{"compound": "FeAuPdMn", "space_group": "I-4m2", "method": "r2SCAN meta-GGA", "electronic density of states near the Fermi level (within about 0.2 eV) [states/eV per atom]": 0.478, "mean Fermi velocity ⟨vF⟩ [10⁵ m/s]": 4.389, "spin polarization P close to the Fermi level [%]": 25.05, "largest atomic spin magnetic moment [μB]": 3.874}
{"compound": "Gd2CuO4", "space_group": "I4/mmm", "method": "r2SCAN meta-GGA", "electronic density of states near the Fermi level (within about 0.2 eV) [states/eV per atom]": 0.098, "spin polarization P close to the Fermi level [%]": -3.59, "largest atomic spin magnetic moment [μB]": 6.746}
{"compound": "Co2PdGeSi2", "space_group": "P4/mmm", "system": "at 12 GPa", "method": "PBEsol+SOC", "remark": "doubtful: the result may owe much to the strain of another method's geometry", "electronic density of states near the Fermi level (within about 0.2 eV) [states/eV per atom]": 0.595}
{"compound": "Fe7Pd3", "space_group": "P3m1", "system": "constrained to the Fe7Co3 lattice", "method": "vdW-DF2", "electronic density of states near the Fermi level (within about 0.2 eV) [states/eV per atom]": 1.345, "spin polarization P close to the Fermi level [%]": -26.55, "largest atomic spin magnetic moment [μB]": 2.601}
{"compound": "AuCu3", "space_group": "I4/mmm", "system": "ε_[001] = +1.5%, uniaxial", "method": "r2SCAN meta-GGA", "electronic density of states near the Fermi level (within about 0.2 eV) [states/eV per atom]": 0.271, "mean Fermi velocity ⟨vF⟩ [10⁵ m/s]": 10.92, "strain energy Es [meV/atom]": 0.798, "σ_uniaxial (tensile > 0) [GPa]": 1.292}
{"compound": "TaAu6Sb", "space_group": "P4/mmm", "method": "WC", "electronic density of states near the Fermi level (within about 0.2 eV) [states/eV per atom]": 0.723}
{"compound": "SnWSe4", "space_group": "P2/m", "method": "HSE06 hybrid DFT", "electronic density of states near the Fermi level (within about 0.2 eV) [states/eV per atom]": 0.230}
{"compound": "β-MoB", "space_group": "Cmcm", "system": "uniaxially strained by +1.6% along [010], zero transverse strain", "method": "r2SCAN+D3(BJ)-ATM", "remark": "doubtful: the k-mesh, or the interpolation on it, may be too coarse", "electronic density of states near the Fermi level (within about 0.2 eV) [states/eV per atom]": 0.445, "mean Fermi velocity ⟨vF⟩ [10⁵ m/s]": 5.892}
{"compound": "Nb4Mn", "space_group": "I4/m", "method": "DFT (PBEsol)", "electronic density of states near the Fermi level (within about 0.2 eV) [states/eV per atom]": 0.873, "shear modulus (VRH average) [GPa]": 46.58, "VRH Young's modulus [GPa]": 129.7, "elastic stiffness coefficient c11 [GPa]": 265.4, "elastic stiffness coefficient c12 [GPa]": 179.5, "elastic stiffness coefficient c13 [GPa]": 147.3}
{"compound": "IrRu7", "space_group": "Fm-3m", "method": "r2SCAN meta-GGA", "electronic density of states near the Fermi level (within about 0.2 eV) [states/eV per atom]": 0.964}
{"compound": "AuCu", "space_group": "Pm-3m", "method": "DFT-LDA", "electronic density of states near the Fermi level (within about 0.2 eV) [states/eV per atom]": 0.284, "mean Fermi velocity ⟨vF⟩ [10⁵ m/s]": 11.44, "shear modulus (VRH average) [GPa]": 30.64, "VRH Young's modulus [GPa]": 87.04, "elastic stiffness coefficient c11 [GPa]": 185.0, "elastic stiffness coefficient c12 [GPa]": 181.4, "lab value": "AuCu (fcc, Fm-3m): Young's modulus = 102.97 GPa (polycrystal)"}
{"compound": "Sc4Pd2AgIn", "space_group": "R-3m", "system": "+1% isotropic strain within the (11-20) plane", "method": "DFT (PBEsol)", "electronic density of states near the Fermi level (within about 0.2 eV) [states/eV per atom]": 0.728, "strain energy Es [meV/atom]": 1.554, "average in-plane stress (tensile positive) [GPa]": 1.345}
{"compound": "Sc2Mn2CSi2", "space_group": "C2/m", "system": "FM", "method": "r2SCAN meta-GGA", "electronic density of states near the Fermi level (within about 0.2 eV) [states/eV per atom]": 0.494, "spin polarization P close to the Fermi level [%]": 1.05, "largest atomic spin magnetic moment [μB]": 1.681}
{"compound": "PtCo3Al4", "space_group": "P4/mmm", "system": "ε_[110] = +1.5%, uniaxial", "method": "revTPSS", "electronic density of states near the Fermi level (within about 0.2 eV) [states/eV per atom]": 0.356}
{"compound": "Li3SbS4", "space_group": "I4/mmm", "method": "DFT-LDA", "remark": "doubtful: the average over energy may be far from the value at the Fermi level itself, and can even change the other way", "electronic density of states near the Fermi level (within about 0.2 eV) [states/eV per atom]": 0.540}
{"compound": "FeV2S6", "space_group": "C2/m", "method": "vdW-DF2", "remark": "doubtful", "electronic density of states near the Fermi level (within about 0.2 eV) [states/eV per atom]": 0.392}
{"compound": "ZrWS3Se", "space_group": "Pm", "system": "ε_[001] = +4.5%, uniaxial", "method": "HSE06 hybrid DFT", "electronic density of states near the Fermi level (within about 0.2 eV) [states/eV per atom]": 0.293}
{"compound": "Cu2O", "space_group": "Fm-3m", "method": "HSE06 hybrid DFT", "electronic density of states near the Fermi level (within about 0.2 eV) [states/eV per atom]": 0.614, "mean Fermi velocity ⟨vF⟩ [10⁵ m/s]": 1.108}
{"compound": "YPd2", "space_group": "Fd-3m", "method": "TPSS", "electronic density of states near the Fermi level (within about 0.2 eV) [states/eV per atom]": 0.498}
{"compound": "Pb2TiBiSe6", "space_group": "R-3", "system": "-1% biaxial strain in the (0001) plane", "method": "HSE06 hybrid DFT", "electronic density of states near the Fermi level (within about 0.2 eV) [states/eV per atom]": 0.379}
{"compound": "Co2Ga2Se5", "space_group": "P-3m1", "system": "at 3 GPa", "method": "r2SCAN+rVV10", "remark": "doubtful", "electronic density of states near the Fermi level (within about 0.2 eV) [states/eV per atom]": 0.195}
{"compound": "Ta2Al3", "space_group": "Cmcm", "method": "DFT-LDA", "electronic density of states near the Fermi level (within about 0.2 eV) [states/eV per atom]": 0.575}
{"compound": "LaAu2GeSb", "space_group": "P4/nmm", "system": "on the lattice of LaPd2GeSb", "method": "HSE06 hybrid DFT", "electronic density of states near the Fermi level (within about 0.2 eV) [states/eV per atom]": 0.195}
{"compound": "Sn2Te3", "space_group": "R-3m", "system": "on the lattice of Pt2Te3", "method": "TM", "remark": "doubtful", "electronic density of states near the Fermi level (within about 0.2 eV) [states/eV per atom]": 0.350}